Calculated properties

Calculations on Fe$_7$Ni$_3$ in C2/m (+1% [001] uniaxial strain) with DFT (PBEsol) yield a density of states within about 0.2 eV of the Fermi level of 1.170 states/eV per atom, a spin polarisation near the Fermi level of -12.95 %, a largest spin moment on one atom of 2.372 μB, an energy relative to the unstrained cell of 0.258 meV/atom and a uniaxial stress, positive in tension of 1.185 GPa. With MS-PBEl, we obtain for La2LuNiAl3Ge2 in Amm2 (+1% uniaxial strain along [010]) a density of states within about 0.2 eV of the Fermi level of 0.479 states/eV per atom. With DFT (r2SCAN), we obtain for CaCoIn$_2$ in Cmcm a density of states within about 0.2 eV of the Fermi level of 0.759 states/eV per atom. With BEEF-vdW, we obtain for As$_3$BiGa$_5$N in R3m a density of states within about 0.2 eV of the Fermi level of 0.131 states/eV per atom. With DFT (PBEsol), we obtain for PtRu$_2$ in P-3m1 (external pressure of 20 GPa) a density of states within about 0.2 eV of the Fermi level of 1.152 states/eV per atom, a spin polarisation near the Fermi level of -6.64 % and a largest spin moment on one atom of 1.134 μB. Calculations on CuScTe$_2$ in R-3m with DFT (PBEsol) yield a density of states within about 0.2 eV of the Fermi level of 0.148 states/eV per atom, a shear modulus (Hill average) of 21.87 GPa, a Young's modulus (Hill average) of 59.29 GPa, an elastic constant C11 of 104.5 GPa, an elastic constant C12 of 41.79 GPa and an elastic constant C13 of 53.84 GPa. Calculations on CoNi3Cu4 in I4/mmm (at 15 GPa) with GAM yield a density of states within about 0.2 eV of the Fermi level of 1.219 states/eV per atom, a spin polarisation near the Fermi level of -65.67 % and a largest spin moment on one atom of 1.776 μB. Calculations on Mo$_3$V in Fm-3m (external pressure of 2.5 GPa) with DFT-LDA yield a density of states within about 0.2 eV of the Fermi level of 0.542 states/eV per atom and a mean Fermi velocity of 6.410 10⁵ m/s. With DFT-LDA, we obtain for Pb3HgTe4 in P4/mmm (at 8 GPa) (remark: doubtful: the average over energy may be far from the value at the Fermi level itself, and can even change the other way) a density of states within about 0.2 eV of the Fermi level of 0.253 states/eV per atom. Calculations on C$_4$SiTaTi$_2$ in P3m1 with r2SCAN+rVV10 yield a density of states within about 0.2 eV of the Fermi level of 0.268 states/eV per atom. Calculations on Al$_3$N$_4$Ti in Pm-3m (keeping the Al$_3$InN$_4$ lattice) with TASK yield a density of states within about 0.2 eV of the Fermi level of 0.189 states/eV per atom, a spin polarisation near the Fermi level of 26.62 % and a largest spin moment on one atom of 0.508 μB. With DFT (PBEsol), we obtain for Y8Pd in P-62m a density of states within about 0.2 eV of the Fermi level of 1.279 states/eV per atom. With DFT (r2SCAN), we obtain for SnTi$_3$ in Pmmn (+1% [001] uniaxial strain) a density of states within about 0.2 eV of the Fermi level of 1.052 states/eV per atom, an energy relative to the unstrained cell of 0.827 meV/atom and a uniaxial stress, positive in tension of 1.752 GPa. Calculations on Co in Pm-3n with DFT (r2SCAN) yield a density of states within about 0.2 eV of the Fermi level of 1.071 states/eV per atom, a spin polarisation near the Fermi level of -76.10 %, a shear modulus (Hill average) of 80.68 GPa, a Young's modulus (Hill average) of 215.1 GPa, an elastic constant C11 of 384.6 GPa and an elastic constant C12 of 129.7 GPa. Experimentally, Co (P63/mmc) has a shear modulus of 76.532 GPa. Experimentally, Co (α (hcp), P63/mmc) has a Young's modulus of 210 GPa. Calculations on Mo$_5$Sn in Cmmm (keeping the Ta$_5$Sn lattice) with AM05 yield a density of states within about 0.2 eV of the Fermi level of 1.114 states/eV per atom. Calculations on NRhSr$_2$Zn in P4/mmm with DFT (PBEsol) yield a density of states within about 0.2 eV of the Fermi level of 0.419 states/eV per atom, a shear modulus (Hill average) of 37.81 GPa, a Young's modulus (Hill average) of 96.06 GPa, an elastic constant C11 of 117.5 GPa, an elastic constant C12 of 14.46 GPa and an elastic constant C13 of 33.60 GPa.